Calculated properties

Pd8Ga2Bi in C2/m by r2SCAN meta-GGA -> average distance from the Ga site to its 9 nearest neighbors 2.586 Å